Calculated properties

formula, space group, system, theory, result
SnHgS2, P3m1, "+1.5% uniaxial strain along [11-20], other dimensions held", HSE06 hybrid DFT, mean distance to the nearest neighbour 2.836 Å; shortest distance from Sn to its first shell of neighbours 2.557 Å; longest distance from Sn to its first shell of neighbours 2.577 Å
Ti2MoNi, Fm-3m, in the Ti2MoAl lattice, r2SCAN meta-GGA, mean distance to the nearest neighbour 2.745 Å; mean distance from the Ni site to its 8 nearest neighbours 2.745 Å
Cd4SnSe5, I4/mmm, "+2% [110] uniaxial strain, lateral dimensions fixed", r2SCAN meta-GGA, mean distance to the nearest neighbour 2.829 Å; shortest distance from Sn to its first shell of neighbours 2.875 Å; longest distance from Sn to its first shell of neighbours 2.943 Å
Mg2Zn3Al, R-3m, "(0001) biaxial strain, ε∥ = +1.6%, ε⊥ = 0", r2SCAN meta-GGA, mean distance to the nearest neighbour 2.766 Å; shortest distance from Zn to its first shell of neighbours 2.620 Å; longest distance from Zn to its first shell of neighbours 2.646 Å
K3ZnF6, P-1, "(001) biaxial strain, ε∥ = +3%, ε⊥ = 0", r2SCAN meta-GGA, mean distance to the nearest neighbour 2.168 Å; shortest distance from F to its first shell of neighbours 1.948 Å; longest distance from F to its first shell of neighbours 1.961 Å
NbCo2Cu, P4/mmm, on the lattice of NbRh2Cu, r2SCAN meta-GGA, mean distance to the nearest neighbour 2.664 Å; mean distance from the Co site to its 12 nearest neighbours 2.714 Å
yttrium niobate (YNbO4), I4_1/amd, in the YVO4 lattice, r2SCAN meta-GGA, mean distance to the nearest neighbour 1.880 Å; mean distance from the Nb site to its 4 nearest neighbours 1.813 Å
SrB2PtO6, R-3, "(11-20) biaxial strain, ε∥ = +3%, ε⊥ = 0", r2SCAN meta-GGA, mean distance to the nearest neighbour 1.569 Å; shortest distance from B to its first shell of neighbours 1.383 Å; longest distance from B to its first shell of neighbours 1.389 Å
L10 NiFe, P4/mmm, "+3% uniaxial strain along [100], other dimensions held", r2SCAN meta-GGA, mean distance to the nearest neighbour 2.516 Å; shortest distance from Fe to its first shell of neighbours 2.516 Å; longest distance from Fe to its first shell of neighbours 2.592 Å
strontium hafnate (SrHfO3), R3c, in the SrTiO3 lattice, DFT (PBEsol), mean distance to the nearest neighbour 2.059 Å; mean distance from the Hf site to its 6 nearest neighbours 1.991 Å
Ga2Al2B3P7, I-4m2, in the Ga2Al2B3As7 lattice, r2SCAN meta-GGA, mean distance to the nearest neighbour 2.254 Å; mean distance from the P site to its 4 nearest neighbours 2.304 Å
Cd4Zn4S5Se3, P3m1, on the lattice of Mg4Zn4S5Se3, r2SCAN meta-GGA, mean distance to the nearest neighbour 2.397 Å; mean distance from the Cd site to its 4 nearest neighbours 2.516 Å
Ba3SrPb2S8, C2, in the Ba3SrSn2S8 lattice, r2SCAN meta-GGA, mean distance to the nearest neighbour 2.651 Å; mean distance from the Pb site to its 4 nearest neighbours 2.509 Å
BaSrAuGa, R3m, in the BaSrIrGa lattice, r2SCAN meta-GGA, mean distance to the nearest neighbour 2.925 Å; mean distance from the Au site to its 3 nearest neighbours 2.517 Å
AgY2, P4/mmm, in the MgY2 lattice, r2SCAN meta-GGA, mean distance to the nearest neighbour 3.300 Å; mean distance from the Ag site to its 13 nearest neighbours 3.411 Å
LaScSe2, P4/mmm, on the lattice of YScSe2, r2SCAN meta-GGA, mean distance to the nearest neighbour 2.815 Å; mean distance from the La site to its 6 nearest neighbours 2.816 Å